gaseous ZnMe(NSi2H6), name: (disilylamido)(methyl)zinc by r2SCAN-D4//ωB97X-D3(BJ) (remark: not checked against measurements) => first vertical ionization energy 8.91 eV, first adiabatic ionization energy 8.51 eV, EA_ad 0.28 eV, vertical detachment energy of the anion 1.51 eV
gaseous PbMe2, name: dimethyllead by r2SCAN-D4//ωB97X-D3(BJ) (remark: not checked against measurements) => first vertical ionization energy 7.85 eV, first adiabatic ionization energy 7.56 eV, EA (vertical) 0.67 eV, EA_ad 0.78 eV, vertical detachment energy of the anion 0.78 eV
gaseous MgClI, name: chloroiodomagnesium by PBE0-D3(BJ)//ωB97X-D3(BJ) => first vertical ionization energy 9.87 eV
gaseous Zn(O2CH), name: (formato)zinc by r2SCAN-D4//ωB97X-D3(BJ) (remark: not checked against measurements) => first vertical ionization energy 8.61 eV, first adiabatic ionization energy 8.44 eV, EA (vertical) 1.41 eV, adiabatic electron affinity (anion optimises to a rearranged structure) 1.84 eV, vertical detachment energy of the rearranged anion 2.51 eV